First-principles data

[DFT (r2SCAN)] hexagonal SnNbScC [P63mc, No. 186]: interband ε2 (0.5 eV) = 31, interband ε2 (0.75 eV) = 32, interband ε2 (1 eV) = 18, interband ε2 (1.25 eV) = 17, interband ε2 (1.5 eV) = 20, interband ε2 (2 eV) = 21
[DFT (r2SCAN)] tetragonal Al4Ru5Hf [P4/mmm, No. 123]: interband ε2 (3 eV) = 13, interband ε2 (5 eV) = 9.0
[DFT (r2SCAN)] CaYRhPd [P4mm]: interband ε2 (3 eV) = 6.9, interband ε2 (5 eV) = 7.5
[DFT (r2SCAN)] tetragonal Mg3Y2Ca [P4/mmm, No. 123]: interband ε2 (3 eV) = 8.6, interband ε2 (5 eV) = 4.8
[DFT (r2SCAN)] rhombohedral Be3Ta [R-3m, No. 166]: interband ε2 (3 eV) = 17, interband ε2 (5 eV) = 9.2
[DFT (r2SCAN)] orthorhombic Pd8Ti2As [Immm, No. 71]: interband ε2 (0.5 eV) = 30, interband ε2 (0.75 eV) = 32, interband ε2 (1 eV) = 31, interband ε2 (1.25 eV) = 25, interband ε2 (1.5 eV) = 34, interband ε2 (2 eV) = 30
[DFT (r2SCAN)] hexagonal AlNb2ZrB8 [P6/mmm, No. 191]: interband ε2 (0.5 eV) = 54, interband ε2 (0.75 eV) = 31, interband ε2 (1 eV) = 24, interband ε2 (1.25 eV) = 28, interband ε2 (1.5 eV) = 24, interband ε2 (2 eV) = 25
[r²SCAN+rVV10] tetragonal Pd3La4Te8 [P-4m2, No. 115]: interband ε2 (0.5 eV) = 5.5, interband ε2 (0.75 eV) = 5.2, interband ε2 (1 eV) = 6.6, interband ε2 (1.25 eV) = 5.4, interband ε2 (1.5 eV) = 6.4, interband ε2 (2 eV) = 13
[DFT (r2SCAN)] tetragonal Zn2Au2Sb [I4/mmm, No. 139]: interband ε2 (0.5 eV) = 57, interband ε2 (0.75 eV) = 40, interband ε2 (1 eV) = 43, interband ε2 (1.25 eV) = 34, interband ε2 (1.5 eV) = 30, interband ε2 (2 eV) = 25
[DFT (r2SCAN)] monoclinic SnGa3Pt2Ca2 [Cm, No. 8]: interband ε2 (3 eV) = 12, interband ε2 (5 eV) = 7.2
[DFT (r2SCAN)] cubic Zn23Zr6As [Fm-3m, No. 225]: interband ε2 (0.5 eV) = 72, interband ε2 (0.75 eV) = 52, interband ε2 (1 eV) = 48, interband ε2 (1.25 eV) = 30, interband ε2 (1.5 eV) = 25, interband ε2 (2 eV) = 22
[DFT (r2SCAN)] rhombohedral AgTi2N [R-3m, No. 166]: interband ε2 (0.5 eV) = 101, interband ε2 (0.75 eV) = 57, interband ε2 (1 eV) = 39, interband ε2 (1.25 eV) = 29, interband ε2 (1.5 eV) = 18, interband ε2 (2 eV) = 15
[DFT (r2SCAN)] orthorhombic Ga4PtPdSr2 [Amm2, No. 38]: interband ε2 (0.5 eV) = 46, interband ε2 (0.75 eV) = 48, interband ε2 (1 eV) = 31, interband ε2 (1.25 eV) = 28, interband ε2 (1.5 eV) = 20, interband ε2 (2 eV) = 11
[DFT (r2SCAN)] CoNiZn2 [P4/mmm]: interband ε2 (3 eV) = 8.7, interband ε2 (5 eV) = 9.7
[DFT (r2SCAN)] Y6GeSe3S2 [C2/m]: interband ε2 (3 eV) = 4.7, interband ε2 (5 eV) = 5.8
[DFT (r2SCAN)] tetragonal Al3AgLa [I4mm, No. 107]: interband ε2 (3 eV) = 15, interband ε2 (5 eV) = 7.2
[DFT (r2SCAN)] tetragonal GaAu3Pd4 [I4/mmm, No. 139]: interband ε2 (0.5 eV) = 135, interband ε2 (0.75 eV) = 79, interband ε2 (1 eV) = 40, interband ε2 (1.25 eV) = 35, interband ε2 (1.5 eV) = 26, interband ε2 (2 eV) = 18
[DFT (r2SCAN)] orthorhombic Cr4Mo3V [Pmmm, No. 47]: interband ε2 (3 eV) = 30, interband ε2 (5 eV) = 14
[DFT (r2SCAN)] rhombohedral Ga6Au12Ba [R-3m, No. 166]: interband ε2 (0.5 eV) = 120, interband ε2 (0.75 eV) = 77, interband ε2 (1 eV) = 59, interband ε2 (1.25 eV) = 41, interband ε2 (1.5 eV) = 27, interband ε2 (2 eV) = 15
[DFT (r2SCAN)] RhIr2InB [P4/mmm]: interband ε2 (3 eV) = 14, interband ε2 (5 eV) = 9.3
[DFT (r2SCAN)] triclinic Al3Ag5 [P-1, No. 2]: interband ε2 (3 eV) = 9.7, interband ε2 (5 eV) = 3.6
[DFT (r2SCAN)] tetragonal Au2Sc4O [I4/mmm, No. 139]: interband ε2 (0.5 eV) = 21, interband ε2 (0.75 eV) = 11, interband ε2 (1 eV) = 19, interband ε2 (1.25 eV) = 36, interband ε2 (1.5 eV) = 18, interband ε2 (2 eV) = 13
[DFT (r2SCAN)] orthorhombic Al4NiDy [Cmcm, No. 63]: interband ε2 (0.5 eV) = 55, interband ε2 (0.75 eV) = 45, interband ε2 (1 eV) = 33, interband ε2 (1.25 eV) = 32, interband ε2 (1.5 eV) = 31, interband ε2 (2 eV) = 23
[DFT (r2SCAN)] La2Pt9Al [Cmmm]: interband ε2 (0.5 eV) = 67, interband ε2 (0.75 eV) = 49, interband ε2 (1 eV) = 43, interband ε2 (1.25 eV) = 39, interband ε2 (1.5 eV) = 35, interband ε2 (2 eV) = 27
[DFT (r2SCAN)] tetragonal PtMoV2 [P4/mmm, No. 123]: interband ε2 (3 eV) = 28, interband ε2 (5 eV) = 10
[DFT (r2SCAN)] tetragonal Pd2LaSi2 [P4/nmm, No. 129]: interband ε2 (0.5 eV) = 66, interband ε2 (0.75 eV) = 40, interband ε2 (1 eV) = 25, interband ε2 (1.25 eV) = 22, interband ε2 (1.5 eV) = 17, interband ε2 (2 eV) = 12
[DFT (r2SCAN)] cubic RhCa6Ba2 [Fm-3m, No. 225]: interband ε2 (0.5 eV) = 65, interband ε2 (0.75 eV) = 32, interband ε2 (1 eV) = 17, interband ε2 (1.25 eV) = 13, interband ε2 (1.5 eV) = 9.7, interband ε2 (2 eV) = 9.9
[DFT (r2SCAN)] tetragonal AuCu15Rh4 [P4/mmm, No. 123]: interband ε2 (0.5 eV) = 88, interband ε2 (0.75 eV) = 46, interband ε2 (1 eV) = 36, interband ε2 (1.25 eV) = 27, interband ε2 (1.5 eV) = 24, interband ε2 (2 eV) = 19
[DFT (r2SCAN)] monoclinic IrNi2Sc8 [C2/m, No. 12]: interband ε2 (3 eV) = 14, interband ε2 (5 eV) = 7.2
[DFT (r2SCAN)] cubic Ga4Ir4Ba3 [I-43m, No. 217]: interband ε2 (0.5 eV) = 59, interband ε2 (0.75 eV) = 45, interband ε2 (1 eV) = 14, interband ε2 (1.25 eV) = 16, interband ε2 (1.5 eV) = 18, interband ε2 (2 eV) = 16
[DFT (r2SCAN)] orthorhombic RhNiCo2 [Pmma, No. 51]: interband ε2 (3 eV) = 15, interband ε2 (5 eV) = 4.9
[DFT (r2SCAN)] cubic Fe4MoMg [F-43m, No. 216]: interband ε2 (0.5 eV) = 61, interband ε2 (0.75 eV) = 64, interband ε2 (1 eV) = 44, interband ε2 (1.25 eV) = 37, interband ε2 (1.5 eV) = 37, interband ε2 (2 eV) = 24